DFT results

| formula | space group | case | functional | remark | result |
|---|---|---|---|---|---|
| Ca2GaGeN | P2_1/m, #11 | at T = 600 K | DFT (r2SCAN) | - | phonon thermal conductivity (κph) 1.8 W/(m·K); monoisotopic lattice thermal conductivity 1.9 W/(m·K); lattice thermal conductivity including grain-boundary scattering (100 nm grains) 1.4 W/(m·K); lattice thermal diffusivity 0.93 mm²/s; volumetric heat capacity at constant volume 1.99 MJ/(m³ K); anharmonic phonon line width in % of frequency (heat-capacity-weighted average) 5.2 |
| Ho2CuB4O10 | P21/c | at 300 K | DFT (r2SCAN) | - | phonon thermal conductivity (κph) 7.6 W/(m·K); monoisotopic lattice thermal conductivity 7.7 W/(m·K); lattice thermal conductivity including grain-boundary scattering (100 nm grains) 4.5 W/(m·K); lattice thermal diffusivity 2.8 mm²/s; volumetric heat capacity at constant volume 2.73 MJ/(m³ K); anharmonic phonon line width in % of frequency (heat-capacity-weighted average) 1.2 |
| Cu3VTe2Se2 | Cmm2, #35 | at T = 600 K | DFT (r2SCAN) | - | phonon thermal conductivity (κph) 2.8 W/(m·K); monoisotopic lattice thermal conductivity 2.8 W/(m·K); lattice thermal conductivity including grain-boundary scattering (100 nm grains) 1.8 W/(m·K); lattice thermal diffusivity 1.6 mm²/s; volumetric heat capacity at constant volume 1.72 MJ/(m³ K); anharmonic phonon line width in % of frequency (heat-capacity-weighted average) 3.2 |
| K5La4Si4O16F | I-4 | at 300 K | DFT (r2SCAN) | - | lattice thermal conductivity along the a axis 1.7 W/(m·K); κL,b 1.7 W/(m·K); c-axis lattice thermal conductivity 2.1 W/(m·K) |
| Mg3ZnO4 | P4/mmm, #123 | at T = 600 K | DFT (r2SCAN) | - | lattice thermal conductivity along the a axis 10 W/(m·K); κL,b 10 W/(m·K); c-axis lattice thermal conductivity 7.4 W/(m·K) |
| columbite-type NiV2O6 | Pbcn | at 300 K | r²SCAN+U | - | phonon thermal conductivity (κph) 6.1 W/(m·K); monoisotopic lattice thermal conductivity 6.1 W/(m·K); lattice thermal conductivity including grain-boundary scattering (100 nm grains) 4.5 W/(m·K); lattice thermal diffusivity 2.0 mm²/s; volumetric heat capacity at constant volume 3.04 MJ/(m³ K); anharmonic phonon line width in % of frequency (heat-capacity-weighted average) 2.0 |
| In6WO12 | R-3, #148 | at T = 300 K | DFT (r2SCAN) | - | phonon thermal conductivity (κph) 3.5 W/(m·K); monoisotopic lattice thermal conductivity 3.5 W/(m·K); lattice thermal conductivity including grain-boundary scattering (100 nm grains) 2.6 W/(m·K); lattice thermal diffusivity 1.3 mm²/s; volumetric heat capacity at constant volume 2.64 MJ/(m³ K); anharmonic phonon line width in % of frequency (heat-capacity-weighted average) 3.9 |
| CoGeRuO6 | P-31c, #163 | at T = 600 K | r²SCAN+U | metallic, and in good metals electrons carry most of the heat; the lattice part leaves out scattering by electrons, so may be too high | lattice thermal conductivity along the a axis 4.4 W/(m·K); κL,b 4.4 W/(m·K); c-axis lattice thermal conductivity 3.3 W/(m·K) |
| Li2NiW2O8 | P-1, #2 | at T = 600 K | r²SCAN+U | - | phonon thermal conductivity (κph) 2.9 W/(m·K); monoisotopic lattice thermal conductivity 3.0 W/(m·K); lattice thermal conductivity including grain-boundary scattering (100 nm grains) 2.5 W/(m·K); lattice thermal diffusivity 0.81 mm²/s; volumetric heat capacity at constant volume 3.66 MJ/(m³ K); anharmonic phonon line width in % of frequency (heat-capacity-weighted average) 4.8 |
| NaInSi2O6 | C2/c | at 600 K | DFT (r2SCAN) | - | phonon thermal conductivity (κph) 2.5 W/(m·K); monoisotopic lattice thermal conductivity 2.5 W/(m·K); lattice thermal conductivity including grain-boundary scattering (100 nm grains) 2.2 W/(m·K); lattice thermal diffusivity 0.80 mm²/s; volumetric heat capacity at constant volume 3.13 MJ/(m³ K); anharmonic phonon line width in % of frequency (heat-capacity-weighted average) 5.2 |
| A-type Y2O3 | P-3m1 | at 600 K | DFT (r2SCAN) | - | lattice thermal conductivity along the a axis 3.0 W/(m·K); κL,b 3.0 W/(m·K); c-axis lattice thermal conductivity 2.9 W/(m·K) |
| VP2O7 | P2_1, #4 | at T = 600 K | r²SCAN+U | - | phonon thermal conductivity (κph) 1.9 W/(m·K); monoisotopic lattice thermal conductivity 1.9 W/(m·K); lattice thermal conductivity including grain-boundary scattering (100 nm grains) 1.8 W/(m·K); lattice thermal diffusivity 0.69 mm²/s; volumetric heat capacity at constant volume 2.80 MJ/(m³ K); anharmonic phonon line width in % of frequency (heat-capacity-weighted average) 4.0 |